ZnCd₅Te₃SSe₂ (space group Cm, no. 8) by LDA (remark: doubtful: it includes the strain energy of another functional's geometry) -> energy of mixing from Cd5ZnS4Se2 and Cd5ZnTe4Se2 in the Cm structure 8.812 meV/atom
ZnCd₅Te₂S₂Se₂ (space group Cm, no. 8) by r2SCAN+SOC (remark: doubtful: it includes the strain energy of another functional's geometry) -> energy of mixing from Cd5ZnS4Se2 and Cd5ZnTe4Se2 in the Cm structure 24.52 meV/atom